Simulation summary

near-interface Si dangling bond (back bonds: 2 Si, 1 O) in HfO₂ on Si(001), 0.6 Å into the Si from interface 2, the lower (001) face of Si against HfO2, total charge 0, reaction: Si-H → bare Si + H on a nearby anion by RPBE + transition-state theory with a kT/h prefactor (remark: one path at one site in one model; an end point may not be fully relaxed; the same calculation in HSE06 missed its lab check) → log10(k_f/s⁻¹) with zero-point energy correction at 125 °C -4.3, log10(k_f/s⁻¹) with zero-point energy correction at 400 °C 2.9
c-boron nitride, nickel-on-boron substitution (Ni_B), charge -1, spin 1, about Cs symmetry, nucleus: B with 4 N at 1.51 to 1.59 Å, 2.59 Å from the atom with the most spin, mean of 2 alike by HSE06 → ¹¹B quadrupolar coupling constant C_Q -0.59 MHz, quadrupole asymmetry parameter 0.38, atomic spin population (Voronoi partitioning) 0.003 electrons, s-projected spin magnetization within the atom's PAW sphere -0.001 electrons, local p-channel spin population (PAW-sphere projection) -0.003 electrons
gold (Au) [Fm-3m], Fe dissolved by optB86b-vdW on r2SCAN geometries (remark: the same calculation in r2SCAN missed its lab check on differences between solutes) → equilibrium activation enthalpy of vacancy-assisted diffusion, with its most stable site as the zero of energy 1.44 eV
SiO₂/Si₃N₄, Si dangling bond (backed by three N) with Al in place of the Si (charge +2; 1.4 Å into the amorphous Si3N4 from the interface; nearest its centre are Al at 0.0 Å, N at 1.8 Å and N at 1.9 Å) in a stack by PBEsol on HSE06 geometries (remark: atoms' shifts narrowly missed their lab check; one small model of the interface; atoms move off their sites) → defect-induced initial-state O 1s core-level shift for one atom 3.4 Å from the defect center 1.10 eV, defect-induced initial-state Si 2p core-level shift for one atom 3.5 Å from the defect center 1.65 eV
amorphous ternary oxide containing indium and zinc in a mole ratio of 1 to 3, In atom (bonded to 5 O; 3.45 Å from the defect) at an O vacancy (charge +2; the missing O was bonded to 1 In and 2 Zn; nearest metals Zn at 2.2 Å, In at 2.2 Å, Zn at 2.2 Å, Zn at 2.5 Å and Zn at 2.8 Å) by r2SCAN (remark: such values missed their lab check, which had only other elements; a learned potential made the glass) → ¹¹⁵In nuclear quadrupole coupling constant (C_Q) 285 MHz, η (EFG) 0.66
zincblende zinc selenide, chromium-on-zinc substitution (Cr_Zn), total spin moment of 3 μB in the +1 charge state and 4 μB in the 0 charge state by DD-r2SCAN (remark: such values missed their lab check) → vertical emission energy for recombination of a conduction band electron with the defect in charge state +1 1.81 eV, vertical photoionization energy for electron emission from charge state 0 2.50 eV, vertical luminescence energy for valence-band hole capture, initial defect charge 0 0.31 eV, vertical excitation energy from the VBM to the defect level, initial charge state +1 1.00 eV
C_O-H complex near the a-Al₂O₃/a-InGaZn₄O₇ interface, 6.6 angstroms inside the InGaZn₄O₇ (amorphous) from interface 1 by HISS (remark: one site in one model; a metastable level in HSE06; the passivant doesn't stay bonded at the defect; includes a wider rearrangement of the stack; the same calculation in HSE06 missed its lab check) → thermodynamic charge-state transition energy (0/-1) measured from the valence band top of amorphous InGaZn₄O₇ 2.20 eV
aqueous cleavage of the Si-Si bond of SiH-Si at a corner of a ten-atom cage cut from silicon and capped with H, as on a (111) face (a cluster model of silicon) by water (helped by NH3), 3 extra explicit H2O, [etchant] = 1 M, direct route, no adduct by LC-ωPBE-D3(BJ)/SMD//B3LYP-D4 (remark: this method missed its lab check) → Gibbs energy of activation at 25 °C taken as the largest increase from the reactants or any preceding minimum 101.8 kJ/mol, log₁₀(k_TST/s⁻¹) per bond (25 °C, [etchant] = 1 M) -5.0
amorphous In-Ga-Zn oxide (In:Ga:Zn = 10:1:1), In atom (bonded to 6 O; 3.70 Å from the defect) at an O vacancy holding one H (charge +1; as H on metal; the missing O was bonded to 2 Ga and 1 Zn; nearest metals Ga at 1.8 Å, Zn at 1.9 Å, Ga at 2.8 Å, Ga at 3.2 Å and In at 3.5 Å) by LAK on r2SCAN geometries (remark: such values missed their lab check, which had only other elements; a learned potential made the glass) → ¹¹⁵In nuclear quadrupole coupling constant (C_Q) 163 MHz
transition state in the aqueous cleavage of the Zn-S bond of Zn(OH)(H2O)2-SH (a cluster model of ZnS) by HBr, 3 further explicit waters, etchant at 1 mol/L, its parts already together, direct path with no adduct; at this point: Zn-Br forms and Zn-S breaks by B3LYP-D4/C-PCM → length of the Zn–S bond to the leaving group 3.018 Å, magnitude of the imaginary wavenumber 95 cm⁻¹, internuclear distance of the nascent Zn–Br bond 2.483 Å, bond angle between the attacking and departing groups 168 °
amorphous 4:1:1 indium-gallium-zinc oxide, Zn atom (bonded to 3 O at 1.88 to 1.98 Å), non-defective cell, melt-quench realization 7 by HSE06 on r2SCAN geometries (remark: such values missed their lab check; a learned potential made the glass) → C_Q (e²qQ/h) of ⁶⁷Zn 46.7 MHz
platinum (Pt) [Fm-3m], Se_Pt at the unstable stacking fault along the 1/6[11-2] slip path on (111) by RPBE on r2SCAN geometries (remark: not checked against measurements; a lower structure may be missing) → segregation energy at the site closest to the fault plane (negative = bound) -0.229 eV
Ag diffusion along the coincidence interface of Cu(111) with Ti(0001), matched at 4:3 surface cells, rotated by 30°, Ti strained by -0.6% and -0.6% by RPBE (remark: the same calculation in r2SCAN missed its lab check; an idealized interface) → activation enthalpy of diffusion in the [-101] direction, including any defect formation enthalpy 1.26 eV, activation enthalpy of diffusion in the [1-21] direction, including any defect formation enthalpy 1.26 eV
rhombohedral LAO [R-3c], tungsten-on-lanthanum substitution (W_La) by r2SCAN with HSE06 band edges → 0–0 transition energy for hole capture starting from charge state +2 2.82 eV, relaxation energy E_rel (hole capture, initial charge +2) 1.70 eV, emission bandwidth at 300 K for hole capture by a center of charge +2 0.76 eV
solid Fe(C17H29)(C13H19) (C17H29 has SMILES CC(C)(C)c1cc(C(C)(C)C)[c-](C(C)(C)C)c1, C13H19 has SMILES C=C(C)[CH-]C1=CCC2CC1C2(C)C), P212121 molecular crystal, primitive cell of 4 formula units by rev-vdW-DF2 (remark: this method missed its lab check on differences between like compounds; this functional's sublimation energies depend on the pseudopotentials) → vibrationless sublimation energy Δ_subE at 0 K 141.6 kJ/mol, latent heat of sublimation at 298 K, estimated by subtracting 2RT from the static energy 136.6 kJ/mol, crystal dissociation energy into unrelaxed monomers 144.5 kJ/mol, negative of the monomer deformation energy in the crystal (−E_def) -2.9 kJ/mol
Nb₂O₅ (amorphous), reaction Nb-O + H2 → Nb-H + H-O of one molecule with one Nb-O bond, for one 3.99 Å Nb–O bond chosen for its low-energy transition state, attacked Nb coordinated by 6 O, leaving O by 2 Nb, Nb–O–Nb angles 55° and 167° to that bond by r2SCAN+rVV10 (remark: barely checked against measurements; a learned potential made the glass; other bonds change too; probably about 0.2 eV too low, to judge by coupled cluster on molecules; the search is unsure in glasses with a metal; reducing the cations instead may be far more favourable; the attacked bond doesn't fully break) → E_a (from the molecule's lowest state next to the bond) 0.67 eV
dissociation of adsorbed CH₃N into adsorbed CH₂N and H on the Si/Ti-terminated Ti₅Si₃(0001) surface by harmonic transition-state theory on r2SCAN+rVV10//rev-vdW-DF2 (remark: the same calculation in rev-vdW-DF2 missed its lab check on barriers; run without spin, with rev-vdW-DF2's change with spin added; the program warned about an electronic state) → log₁₀ of the forward rate constant k_f (s⁻¹) at 200 °C 4.8, log₁₀ of the forward rate constant k_f (s⁻¹) at 300 °C 6.2, log₁₀ of the forward rate constant k_f (s⁻¹) at 400 °C 7.2, base-10 logarithm of the per-site reverse rate constant in s⁻¹ at 300 °C and unit coverages -0.7
initially bare diamond(100), with symmetric dimers (2×1), then modified (added F: 15.8 per nm²), recoil ejection of F from the surface, outermost F atom with 1 F-C bond to the surface, 5.482 eV recoil along the outward surface normal, 1.01 nm² cell, 0 K, single trajectory by r2SCAN molecular dynamics → PE gain (t = 7.74 fs) 1.86 eV, PE gain (t = 18.48 fs) 3.91 eV, PE gain (t = 36.38 fs) 4.59 eV, PE gain (t = 59.78 fs) 4.77 eV, PE gain (t = 88.37 fs) 4.79 eV
(111) surface of iridium with 25% of its fcc hollows occupied by oxygen in a 2×2 superstructure, Br atom (bonded to 3 Ir of the surface; Br-surface Ir 2.54 to 2.80 Å) of reacted SiBr4 (split into Br2Si (on Ir and O) and 2 × Br (on Ir)), areal coverage of 0.98 per square nanometer by r2SCAN ΔSCF on r2SCAN+rVV10 geometries (remark: its lab check passed, but had no case like this; other products may be lower) → E_B(Br 3d5/2) (E_F = 0, calibrated to one experimental line) 68.47 eV
amorphous 1:3:6 indium-gallium-zinc oxide, O atom (bonded to 2 Ga and 1 Zn; 3.52 Å from the defect) at an O vacancy (charge 0; the missing O was bonded to 4 Zn; nearest metals Zn at 1.6 Å, Zn at 1.8 Å, Zn at 1.8 Å, Zn at 2.9 Å and Zn at 3.1 Å) by r2SCAN (remark: not checked against measurements; a learned potential made the glass; with the core hole its sign may differ) → initial-state O 1s core-level binding energy shift relative to the O average in the defect-free film -0.33 eV, ΔE_B(O 1s, initial state) with respect to the same site in the defect-free cell -0.24 eV
α-cristobalite SiO₂(101) surface with 4.9 single silanol groups per nm², band of the bend of OH bonded to Hf (mixed with the bend of OH bonded to Hf and Si; one mode per cell) at the reacting site after the step Hf-O-H* + SiCl4 → Hf-O-SiCl3* + HCl (earlier: HfCl4 binds at O-H and loses Cl as HCl, then H2O replaces the grafted group's Cl with OH, releasing HCl (three times)), 1.6 nm² surface cell by r2SCAN+rVV10 (remark: not checked against measurements; the product may have lower forms; less sure, as it couples to atoms that were held) → surface-normal component of the infrared intensity per cell 15 km/mol
V_O in amorphous In-Ga-O (In:Ga = 1:5 at. ratio), site-averaged by HISS (remark: a learned potential made the glass; not checked against measurements) → (+2/0) charge transition level below the CBM 0.43 eV
ZB gallium arsenide, complex of a silicon-on-arsenic substitution and the gallium vacancy (Si_As–V_Ga), charge -1, spin 1/2, about Cs symmetry, nucleus: Ga with 4 As at 2.45 to 2.47 Å, 2.46 Å from the atom with the most spin, mean of 2 alike by PBEsol on HSE06 geometries (remark: this charge is never the stable one; not a gapped ground state in this method; the isotropic part lacks core polarization) → Fermi contact term for ⁶⁹Ga -11.6 MHz, anisotropic part (A∥ − a_iso)/2 of the ⁶⁹Ga hyperfine interaction 3.72 MHz
reaction Mo(N(CH3)2)4* → Mo(N(CH3)2)3* + N(CH3)2* on Mo(110) precovered with 5.7 CH3 per nm², supercell area of 1.75 nm² by rev-vdW-DF2 → d(Mo–N) at the transition state for the bond being cleaved 2.49 Å, absolute value of the transition-state imaginary frequency, frozen slab 166 cm⁻¹, net Bader charge of the adsorbate at the transition state -0.94 e, zero-point vibrational energy correction to the forward reaction barrier -0.01 eV